First-principles data

With RPBE, we obtain for Nb diffusion along the bcc Mo Σ3[1-10](112) STGB (remark: the same calculation in r2SCAN missed its lab check) an energy of the substitutional Nb above the most stable state of Nb there of 0.00 eV and an energy of the pair of substitutional Nb and a vacancy on Mo sites above the most stable state of Nb there of 2.34 eV.